First-principles data

Calculations on cubic ZnNiO2 in #227 with r²SCAN+U yield a calculated smallest direct band-gap energy Eg,dir of 2.12 eV.
Calculations on Ag2W2O7 in P-1 with HSE06 yield a calculated smallest direct band-gap energy Eg,dir of 3.73 eV.
With r²SCAN, we obtain for rhombohedral Sn2O3 in #148 a calculated smallest direct band-gap energy Eg,dir of 2.93 eV.
Calculations on orthorhombic SnSO4 in #62 with HSE06 yield a calculated smallest direct band-gap energy Eg,dir of 5.47 eV.